Computed values

Sn4MnTe2Se3 (Cm) by PBEsol -> largest spin moment on one atom 4.187 μB, energy of mixing from MnSn4Te5 and MnSn4Se5 in the I4 structure 19.15 meV/atom
Rh2O3(II)-type iron(III) oxide(100) surface (Pbcn), 6.9 Å thick layer by HSE06 -> largest spin moment on one atom 4.158 μB
CoUSrBaO6 (F-43m) by PBEsol+U -> largest spin moment on one atom 2.395 μB
PbMn2Br6, sheet by BEEF-vdW -> largest spin moment on one atom 4.464 μB
B6P5As (Cm), neutral Vac_P defect (site 4 of 5), supercell size: 24 atoms by r2SCAN (remark: doubtful) -> largest spin moment on one atom 0.344 μB
V3FeGaSe8 (R3m) by HSE06 -> largest spin moment on one atom 3.167 μB
BaH2Cu3V2O10 (C2/m) by r2SCAN+D3(BJ) (remark: not the ground state) -> largest spin moment on one atom 0.714 μB
MnCu4Se4(001) surface (I-42m), 16.7 Å thick layer by HSE06 -> largest spin moment on one atom 4.143 μB
H2MnOCl2 (Pnma), (100) surface, 4.4 Å film by PBEsol+SOC -> largest spin moment on one atom 4.457 μB, largest orbital moment on one atom, in size 0.002 μB
silica (SiO2) (P1), Nb_Si defect (site 2 of 4), 25% Nb doping by WC (remark: doubtful: differences from other cells or methods may come from unequal k-meshes, smearings or other settings) -> largest spin moment on one atom 0.577 μB
FeZnPO5 (P-1) by r2SCAN+rVV10 -> largest spin moment on one atom 3.935 μB
hexagonal diamond Si (P63/mmc), Li substituting for Si, 1 in 48 by HSEsol -> largest spin moment on one atom 0.061 μB